[HISS + transition-state theory with r2SCAN prefactors] H interstitial in 2:1:2 (In:Ga:Zn) amorphous In-Ga-Zn oxide, 161-atom model no. 4 (remark: a learned potential made the glass; the activation energy is too high, to judge by measurements; corrected for the glass's own relaxation): log₁₀(D / cm² s⁻¹) in charge state +1 at 100 °C = -18.5, log₁₀(D / cm² s⁻¹) in charge state +1 at 200 °C = -14.6, log₁₀(D / cm² s⁻¹) in charge state +1 at 300 °C = -12.2, log₁₀(D / cm² s⁻¹) in charge state +1 at 400 °C = -10.6
[DD-PBE0 + transition-state theory with r2SCAN prefactors] interstitial H in amorphous In-Ga-Zn oxide (In:Ga:Zn = 4:2:3), 168-atom sample no. 3 (remark: a learned potential made the glass; the activation energy is too high, to judge by measurements; corrected for the glass's own relaxation): log10 of the effective defect diffusivity in cm²/s at 100 °C, Fermi level at the conduction band minimum, including trapping at charge -1 = -19.6, log10 of the effective defect diffusivity in cm²/s at 200 °C, Fermi level at the conduction band minimum, including trapping at charge -1 = -15.7, log10 of the effective defect diffusivity in cm²/s at 300 °C, Fermi level at the conduction band minimum, including trapping at charge -1 = -13.1, log10 of the effective defect diffusivity in cm²/s at 400 °C, Fermi level at the conduction band minimum, including trapping at charge -1 = -11.3
[HSE06 (relaxed in HSE06) + transition-state theory with r2SCAN prefactors] O-vacancy defect in an a-Ga-Zn-O film composition of Ga:Zn = 1:1 (atomic), averaged over samples (remark: a learned potential made the glass; not checked against measurements): log10 of the effective defect diffusivity in cm²/s at 100 °C, Fermi level at the conduction band minimum, including trapping at charge 0 = -28.4, log10 of the effective defect diffusivity in cm²/s at 200 °C, Fermi level at the conduction band minimum, including trapping at charge 0 = -22.5, log10 of the effective defect diffusivity in cm²/s at 300 °C, Fermi level at the conduction band minimum, including trapping at charge 0 = -18.7, log10 of the effective defect diffusivity in cm²/s at 400 °C, Fermi level at the conduction band minimum, including trapping at charge 0 = -16.0
[r2SCAN + transition-state theory] H interstitial in an amorphous Ga-Zn mixed oxide (Ga:Zn = 2:1 by moles of metal), 168-atom model no. 6 (remark: a learned potential made the glass; the activation energy is too high, to judge by measurements): log10 of the effective defect diffusivity in cm²/s at 100 °C, Fermi level at the conduction band minimum, including trapping at charge -1 = -18.4, log10 of the effective defect diffusivity in cm²/s at 200 °C, Fermi level at the conduction band minimum, including trapping at charge -1 = -14.8, log10 of the effective defect diffusivity in cm²/s at 300 °C, Fermi level at the conduction band minimum, including trapping at charge -1 = -12.4, log10 of the effective defect diffusivity in cm²/s at 400 °C, Fermi level at the conduction band minimum, including trapping at charge -1 = -10.7
[r2SCAN + transition-state theory] H interstitial in an amorphous Ga-Zn mixed oxide (Ga:Zn = 1:5 by moles of metal), 150-atom model no. 7 (remark: a learned potential made the glass; the activation energy is too high, to judge by measurements): log₁₀(D / cm² s⁻¹) in charge state +1 at 100 °C = -18.3, log₁₀(D / cm² s⁻¹) in charge state +1 at 200 °C = -14.6, log₁₀(D / cm² s⁻¹) in charge state +1 at 300 °C = -12.2, log₁₀(D / cm² s⁻¹) in charge state +1 at 400 °C = -10.5
[HSE06 (relaxed in HSE06) + transition-state theory with r2SCAN prefactors] an O vacancy in amorphous In-Ga-Zn oxide (In:Ga:Zn = 1:3:6), 154-atom sample no. 6 (remark: a learned potential made the glass; not checked against measurements; corrected for the glass's own relaxation): log10 of the effective defect diffusivity in cm²/s at 100 °C, Fermi level at the conduction band minimum, including trapping at charge 0 = -22.3, log10 of the effective defect diffusivity in cm²/s at 200 °C, Fermi level at the conduction band minimum, including trapping at charge 0 = -18.2, log10 of the effective defect diffusivity in cm²/s at 300 °C, Fermi level at the conduction band minimum, including trapping at charge 0 = -15.6, log10 of the effective defect diffusivity in cm²/s at 400 °C, Fermi level at the conduction band minimum, including trapping at charge 0 = -13.7
[HSE06 (relaxed in HSE06) + transition-state theory with r2SCAN prefactors] V_O in low-density a-InGaZnO₄ (4.75 g/cm³), 168-atom model no. 3 (remark: a learned potential made the glass; not checked against measurements): log₁₀(D / cm² s⁻¹) in charge state +2 at 100 °C = -21.7, log₁₀(D / cm² s⁻¹) in charge state +2 at 200 °C = -17.1, log₁₀(D / cm² s⁻¹) in charge state +2 at 300 °C = -14.0, log₁₀(D / cm² s⁻¹) in charge state +2 at 400 °C = -12.0
[DD-PBE0 + transition-state theory with r2SCAN prefactors] V_O in a-In-Ga-Zn-O (In:Ga:Zn = 3:1:2), 168-atom model no. 3 (remark: a learned potential made the glass; not checked against measurements; corrected for the glass's own relaxation): log₁₀(D / cm² s⁻¹) in charge state +2 at 100 °C = -20.5, log₁₀(D / cm² s⁻¹) in charge state +2 at 200 °C = -16.4, log₁₀(D / cm² s⁻¹) in charge state +2 at 300 °C = -13.8, log₁₀(D / cm² s⁻¹) in charge state +2 at 400 °C = -11.9
[HISS + transition-state theory with r2SCAN prefactors] interstitial H in amorphous In-Ga-Zn oxide (In:Ga:Zn = 3:2:1), 174-atom sample no. 3 (remark: a learned potential made the glass; the activation energy is too high, to judge by measurements): log₁₀(D / cm² s⁻¹) in charge state +1 at 100 °C = -21.2, log₁₀(D / cm² s⁻¹) in charge state +1 at 200 °C = -16.8, log₁₀(D / cm² s⁻¹) in charge state +1 at 300 °C = -13.9, log₁₀(D / cm² s⁻¹) in charge state +1 at 400 °C = -11.9
[HSE06 (relaxed in HSE06) + transition-state theory with r2SCAN prefactors] O-vacancy defect in an a-In-Zn-O film composition of In:Zn = 1:1 (atomic), 162-atom model no. 1 (remark: a learned potential made the glass; not checked against measurements; corrected for the glass's own relaxation): log10 of the effective defect diffusivity in cm²/s at 100 °C, Fermi level at the conduction band minimum, including trapping at charge 0 = -16.3, log10 of the effective defect diffusivity in cm²/s at 200 °C, Fermi level at the conduction band minimum, including trapping at charge 0 = -13.1, log10 of the effective defect diffusivity in cm²/s at 300 °C, Fermi level at the conduction band minimum, including trapping at charge 0 = -11.1, log10 of the effective defect diffusivity in cm²/s at 400 °C, Fermi level at the conduction band minimum, including trapping at charge 0 = -9.7
[r2SCAN + transition-state theory] O-vacancy defect in an a-In-Zn-O film composition of In:Zn = 5:1 (atomic), 174-atom model no. 5 (remark: a learned potential made the glass; not checked against measurements; corrected for the glass's own relaxation): log₁₀(D / cm² s⁻¹) in charge state +2 at 100 °C = -15.6, log₁₀(D / cm² s⁻¹) in charge state +2 at 200 °C = -12.8, log₁₀(D / cm² s⁻¹) in charge state +2 at 300 °C = -10.9, log₁₀(D / cm² s⁻¹) in charge state +2 at 400 °C = -9.6
[DD-PBE0 + transition-state theory with r2SCAN prefactors] V_O in a-In-Ga-Zn-O (In:Ga:Zn = 1:3:2), 168-atom model no. 2 (remark: a learned potential made the glass; not checked against measurements): log10 of the effective defect diffusivity in cm²/s at 100 °C, Fermi level at the conduction band minimum, including trapping at charge 0 = -39.1, log10 of the effective defect diffusivity in cm²/s at 200 °C, Fermi level at the conduction band minimum, including trapping at charge 0 = -30.9, log10 of the effective defect diffusivity in cm²/s at 300 °C, Fermi level at the conduction band minimum, including trapping at charge 0 = -25.6, log10 of the effective defect diffusivity in cm²/s at 400 °C, Fermi level at the conduction band minimum, including trapping at charge 0 = -21.8
[HSE06 (relaxed in HSE06) + transition-state theory with r2SCAN prefactors] interstitial H in amorphous In-Ga-Zn oxide (In:Ga:Zn = 1:2:1), 171-atom sample no. 2 (remark: a learned potential made the glass; the activation energy is too high, to judge by measurements): log₁₀(D / cm² s⁻¹) in charge state +1 at 100 °C = -20.0, log₁₀(D / cm² s⁻¹) in charge state +1 at 200 °C = -16.1, log₁₀(D / cm² s⁻¹) in charge state +1 at 300 °C = -13.6, log₁₀(D / cm² s⁻¹) in charge state +1 at 400 °C = -11.8
[HSE06 + transition-state theory with r2SCAN prefactors] H interstitial in an amorphous In-Ga mixed oxide (In:Ga = 1:1 by moles of metal), 180-atom model no. 1 (remark: a learned potential made the glass; the activation energy is too high, to judge by measurements): log₁₀(D / cm² s⁻¹) in charge state +1 at 100 °C = -20.3, log₁₀(D / cm² s⁻¹) in charge state +1 at 200 °C = -16.4, log₁₀(D / cm² s⁻¹) in charge state +1 at 300 °C = -13.7, log₁₀(D / cm² s⁻¹) in charge state +1 at 400 °C = -11.9
[HSE06 + transition-state theory with r2SCAN prefactors] O-vacancy defect in an a-In-Ga-O film composition of In:Ga = 2:1 (atomic), 180-atom model no. 5 (remark: a learned potential made the glass; not checked against measurements; corrected for the glass's own relaxation): log₁₀(D / cm² s⁻¹) in charge state +2 at 100 °C = -16.9, log₁₀(D / cm² s⁻¹) in charge state +2 at 200 °C = -13.8, log₁₀(D / cm² s⁻¹) in charge state +2 at 300 °C = -11.7, log₁₀(D / cm² s⁻¹) in charge state +2 at 400 °C = -10.3
[HSE06 + transition-state theory with r2SCAN prefactors] H interstitial in an amorphous In-Ga mixed oxide (In:Ga = 1:2 by moles of metal), averaged over samples (remark: a learned potential made the glass; the activation energy is too high, to judge by measurements): log₁₀(D / cm² s⁻¹) in charge state +1 at 100 °C = -19.5, log₁₀(D / cm² s⁻¹) in charge state +1 at 200 °C = -15.6, log₁₀(D / cm² s⁻¹) in charge state +1 at 300 °C = -13.1, log₁₀(D / cm² s⁻¹) in charge state +1 at 400 °C = -11.4
[HSE06 (relaxed in HSE06) + transition-state theory with r2SCAN prefactors] H interstitial in 4:1:1 (In:Ga:Zn) amorphous In-Ga-Zn oxide, 174-atom model no. 7 (remark: a learned potential made the glass; the activation energy is too high, to judge by measurements; corrected for the glass's own relaxation): log₁₀(D / cm² s⁻¹) in charge state +1 at 100 °C = -15.6, log₁₀(D / cm² s⁻¹) in charge state +1 at 200 °C = -12.6, log₁₀(D / cm² s⁻¹) in charge state +1 at 300 °C = -10.6, log₁₀(D / cm² s⁻¹) in charge state +1 at 400 °C = -9.2
[r2SCAN + transition-state theory] interstitial H in amorphous In-Ga-Zn oxide (In:Ga:Zn = 5:1:6), mean over samples (remark: a learned potential made the glass; the activation energy is too high, to judge by measurements): log10 of the effective defect diffusivity in cm²/s at 100 °C, Fermi level at the conduction band minimum, including trapping at charge -1 = -15.9, log10 of the effective defect diffusivity in cm²/s at 200 °C, Fermi level at the conduction band minimum, including trapping at charge -1 = -12.8, log10 of the effective defect diffusivity in cm²/s at 300 °C, Fermi level at the conduction band minimum, including trapping at charge -1 = -10.8, log10 of the effective defect diffusivity in cm²/s at 400 °C, Fermi level at the conduction band minimum, including trapping at charge -1 = -9.5
[HISS + transition-state theory with r2SCAN prefactors] H interstitial in an amorphous In-Ga mixed oxide (In:Ga = 1:5 by moles of metal), averaged over samples (remark: a learned potential made the glass; the activation energy is too high, to judge by measurements): log₁₀(D / cm² s⁻¹) in charge state +1 at 100 °C = -20.7, log₁₀(D / cm² s⁻¹) in charge state +1 at 200 °C = -16.5, log₁₀(D / cm² s⁻¹) in charge state +1 at 300 °C = -13.8, log₁₀(D / cm² s⁻¹) in charge state +1 at 400 °C = -11.9
[r2SCAN + transition-state theory] an O vacancy in amorphous In2O3, 180-atom sample no. 6 (remark: a learned potential made the glass; not checked against measurements; corrected for the glass's own relaxation): log₁₀(D / cm² s⁻¹) in charge state +2 at 100 °C = -14.8, log₁₀(D / cm² s⁻¹) in charge state +2 at 200 °C = -11.8, log₁₀(D / cm² s⁻¹) in charge state +2 at 300 °C = -10.0, log₁₀(D / cm² s⁻¹) in charge state +2 at 400 °C = -8.8
[DD-PBE0 + transition-state theory with r2SCAN prefactors] V_O in a-In-Ga-Zn-O (In:Ga:Zn = 1:1:4), 156-atom model no. 1 (remark: a learned potential made the glass; not checked against measurements): log₁₀(D / cm² s⁻¹) in charge state +2 at 100 °C = -24.7, log₁₀(D / cm² s⁻¹) in charge state +2 at 200 °C = -19.8, log₁₀(D / cm² s⁻¹) in charge state +2 at 300 °C = -16.6, log₁₀(D / cm² s⁻¹) in charge state +2 at 400 °C = -14.4
[HISS + transition-state theory with r2SCAN prefactors] interstitial H in amorphous In-Ga-Zn oxide (In:Ga:Zn = 1:4:1), 174-atom sample no. 1 (remark: a learned potential made the glass; the activation energy is too high, to judge by measurements): log10 of the effective defect diffusivity in cm²/s at 100 °C, Fermi level at the conduction band minimum, including trapping at charge -1 = -23.7, log10 of the effective defect diffusivity in cm²/s at 200 °C, Fermi level at the conduction band minimum, including trapping at charge -1 = -18.7, log10 of the effective defect diffusivity in cm²/s at 300 °C, Fermi level at the conduction band minimum, including trapping at charge -1 = -15.5, log10 of the effective defect diffusivity in cm²/s at 400 °C, Fermi level at the conduction band minimum, including trapping at charge -1 = -13.3
[r2SCAN + transition-state theory] interstitial H in amorphous In-Ga oxide (In:Ga = 3:1), 180-atom sample no. 7 (remark: a learned potential made the glass; the activation energy is too high, to judge by measurements): log₁₀(D / cm² s⁻¹) in charge state +1 at 100 °C = -16.3, log₁₀(D / cm² s⁻¹) in charge state +1 at 200 °C = -13.2, log₁₀(D / cm² s⁻¹) in charge state +1 at 300 °C = -11.1, log₁₀(D / cm² s⁻¹) in charge state +1 at 400 °C = -9.6
[r2SCAN + transition-state theory] O-vacancy defect in an a-In-Zn-O film composition of In:Zn = 2:1 (atomic), 168-atom model no. 4 (remark: a learned potential made the glass; not checked against measurements): log₁₀(D / cm² s⁻¹) in charge state +2 at 100 °C = -16.8, log₁₀(D / cm² s⁻¹) in charge state +2 at 200 °C = -13.5, log₁₀(D / cm² s⁻¹) in charge state +2 at 300 °C = -11.3, log₁₀(D / cm² s⁻¹) in charge state +2 at 400 °C = -9.8
[HISS + transition-state theory with r2SCAN prefactors] interstitial H in amorphous In-Ga-Zn oxide (In:Ga:Zn = 2:2:1), 168-atom sample no. 3 (remark: a learned potential made the glass; the activation energy is too high, to judge by measurements): log10 of the effective defect diffusivity in cm²/s at 300 °C, Fermi level at the conduction band minimum, including trapping at charge -1 = -13.2, log10 of the effective defect diffusivity in cm²/s at 400 °C, Fermi level at the conduction band minimum, including trapping at charge -1 = -11.5
[HSE06 (relaxed in HSE06) + transition-state theory with r2SCAN prefactors] H interstitial in an amorphous In-Zn mixed oxide (In:Zn = 1:2 by moles of metal), averaged over samples (remark: a learned potential made the glass; the activation energy is too high, to judge by measurements): log₁₀(D / cm² s⁻¹) in charge state +1 at 100 °C = -17.9, log₁₀(D / cm² s⁻¹) in charge state +1 at 200 °C = -14.3, log₁₀(D / cm² s⁻¹) in charge state +1 at 300 °C = -12.0, log₁₀(D / cm² s⁻¹) in charge state +1 at 400 °C = -10.4
[HISS + transition-state theory with r2SCAN prefactors] interstitial H in amorphous In-Ga-Zn oxide (In:Ga:Zn = 2:1:3), 162-atom sample no. 5 (remark: a learned potential made the glass; the activation energy is too high, to judge by measurements; the highest saddle's energy is only estimated): log₁₀(D / cm² s⁻¹) in charge state +1 at 100 °C = -22.3, log₁₀(D / cm² s⁻¹) in charge state +1 at 200 °C = -17.8, log₁₀(D / cm² s⁻¹) in charge state +1 at 300 °C = -14.9, log₁₀(D / cm² s⁻¹) in charge state +1 at 400 °C = -12.8
[HSE06 + transition-state theory with r2SCAN prefactors] interstitial H in amorphous Ga2O3, 180-atom sample no. 7 (remark: a learned potential made the glass; the activation energy is too high, to judge by measurements): log₁₀(D / cm² s⁻¹) in charge state +1 at 100 °C = -17.7, log₁₀(D / cm² s⁻¹) in charge state +1 at 200 °C = -14.4, log₁₀(D / cm² s⁻¹) in charge state +1 at 300 °C = -12.2, log₁₀(D / cm² s⁻¹) in charge state +1 at 400 °C = -10.7
[r2SCAN + transition-state theory] O-vacancy defect in an a-In-Zn-O film composition of In:Zn = 1:5 (atomic), 150-atom model no. 1 (remark: a learned potential made the glass; not checked against measurements; corrected for the glass's own relaxation): log₁₀(D / cm² s⁻¹) in charge state +2 at 100 °C = -14.7, log₁₀(D / cm² s⁻¹) in charge state +2 at 200 °C = -11.7, log₁₀(D / cm² s⁻¹) in charge state +2 at 300 °C = -9.7, log₁₀(D / cm² s⁻¹) in charge state +2 at 400 °C = -8.4
[DD-PBE0 + transition-state theory with r2SCAN prefactors] interstitial H in amorphous In-Ga-Zn oxide (In:Ga:Zn = 1:1:2), mean over samples (remark: a learned potential made the glass; the activation energy is too high, to judge by measurements): log₁₀(D / cm² s⁻¹) in charge state +1 at 100 °C = -18.0, log₁₀(D / cm² s⁻¹) in charge state +1 at 200 °C = -14.5, log₁₀(D / cm² s⁻¹) in charge state +1 at 300 °C = -12.2, log₁₀(D / cm² s⁻¹) in charge state +1 at 400 °C = -10.7